Sc2GaAlN4 (scandium gallium aluminum nitride) [No. 12]; r2SCAN+SOC (remark: doubtful: it includes the strain energy of another functional's geometry); enthalpy of formation: -1.4 eV per atom
RbAg2Cl3 (rubidium silver chloride) [No. 71]; GGA-PBEsol; enthalpy of formation: -1.0 eV per atom
NbWMoSe6 (niobium tungsten molybdenum selenide) [No. 8], nanosheet, 1 ML; r2SCAN+D3(BJ)-ATM; enthalpy of formation: -0.7 eV per atom
Bi2SSe2 [No. 62]; HSE; enthalpy of formation: -0.4 eV per atom
Hf2RuZn intermetallic [No. 123]; r2SCAN+SOC; enthalpy of formation: -0.5 eV per atom
Ba4As (barium arsenide) [No. 221]; PET-OMat-S (machine-learned potential); enthalpy of formation: -0.4 eV per atom
ZrTi6Sn2Si2 (zirconium titanium tin silicide) [No. 160]; PET-OMAD-S (machine-learned potential); enthalpy of formation: -0.6 eV per atom
Ta8Co3NiAl12 intermetallic [No. 166]; r²SCAN; enthalpy of formation: -0.4 eV per atom
NiSn intermetallic [No. 191]; r2SCAN+rVV10 (remark: doubtful: it includes the strain energy of another functional's geometry); enthalpy of formation: -0.2 eV per atom [measured: NiSn (phase not stated): formation enthalpy = -62.7 kJ/mol, or -0.325 eV/atom (298 K)]
Nb2WTiC4 (niobium tungsten titanium carbide) [No. 160]; BEEF-vdW (remark: doubtful: it includes the strain energy of another functional's geometry); enthalpy of formation: -0.5 eV per atom
SrPb3TiVO8 [No. 38]; r²SCAN; enthalpy of formation: -2.3 eV per atom
CrNi5 intermetallic [No. 123]; HSE (remark: doubtful: it includes the strain energy of another functional's geometry); enthalpy of formation: 0.2 eV per atom
NbRhPtPd [I-4m2]; GGA-PBEsol; enthalpy of formation: -0.6 eV per atom
AuCu2Sn3 intermetallic [No. 148]; PET-OMat-S (machine-learned potential); enthalpy of formation: -0.1 eV per atom
KTlS (potassium thallium sulfide) [No. 11]; HSE; enthalpy of formation: -0.8 eV per atom
Sc6RuTe2 (scandium ruthenium telluride) [No. 189]; r2SCAN+rVV10 (remark: doubtful: it includes the strain energy of another functional's geometry); enthalpy of formation: -0.8 eV per atom
Cu2In2S3Te [No. 5]; HSE; enthalpy of formation: -0.6 eV per atom
LaAu2ZnGa intermetallic [No. 119]; GGA-PBEsol; enthalpy of formation: -0.6 eV per atom
Ba4Al3InSn4H4 [No. 156]; r²SCAN; enthalpy of formation: -0.6 eV per atom
Fe8Si (iron silicide) [No. 139]; DFT-LDA (remark: doubtful: it includes the strain energy of another functional's geometry); enthalpy of formation: -0.2 eV per atom
Sb5As3Se12 [No. 6]; PET-OMat-S+D3(BJ) (machine-learned potential); enthalpy of formation: -0.2 eV per atom
Ga8Sb7P [No. 156]; GGA-PBEsol; enthalpy of formation: -0.1 eV per atom
TaCu2Zn3 [P4/mmm]; PET-MAD-S 1.6 (machine-learned potential); enthalpy of formation: -0.1 eV per atom
Ta2Cr2O11 (tantalum chromium oxide) [No. 166]; r2SCAN+rVV10; enthalpy of formation: -2.4 eV per atom
CuAg3Nb4O12 (copper silver niobium oxide) [No. 1]; r²SCAN; enthalpy of formation: -2.1 eV per atom
SrCuBiSe3 (strontium copper bismuth selenide) [No. 11]; PET-OMat-S+D3(BJ) (machine-learned potential); enthalpy of formation: -0.9 eV per atom
Y3Ag3Si2Ge [No. 189]; vdW-DF (remark: doubtful: it includes the strain energy of another functional's geometry); enthalpy of formation: -0.6 eV per atom
perovskite rubidium copper trifluoride [No. 140]; SevenNet-l3i5 (machine-learned potential); enthalpy of formation: -2.1 eV per atom
TaNb2VN4 (tantalum niobium vanadium nitride) [No. 156]; r²SCAN; enthalpy of formation: -1.3 eV per atom
AgSnCl3 (silver tin chloride) [No. 148]; PET-OMat-S (machine-learned potential); enthalpy of formation: -0.9 eV per atom
SrMn2F6 (strontium manganese fluoride) [No. 162]; optB88-vdW (remark: doubtful: it includes the strain energy of another functional's geometry); enthalpy of formation: -3.2 eV per atom
RbLiH2Cl4 [No. 23]; AM05; enthalpy of formation: -1.2 eV per atom